hydroxylated α-Al2O3(0001) termination with 15.3 μ-OH/nm², F atom (bonded to Ge; accepting an H bond from O; one of 4 alike) of intact adsorbed GeF4, coverage 0.73 per nm² / r²SCAN ΔSCF on r²SCAN+rVV10 geometries (remark: its lab check passed, but had no case like this) / core-level F 1s binding energy (from the vacuum level of the adsorbate-free surface, calibrated to one measured line): 690.01 eV
hydroxylated (-111) face of monoclinic-phase HfO2 bearing 2.3 terminal and 2.3 bridging OH groups per square nanometer, F atom (bonded to Si, and to Hf of the surface; one of 2 alike) of intact adsorbed SiF4, coverage 0.76 per nm² / HSE06 ΔSCF on r²SCAN+rVV10 geometries (remark: its lab check passed, but had no case like this) / core-level F 1s binding energy (from the vacuum level of the adsorbate-free surface, calibrated to one measured line): 690.68 eV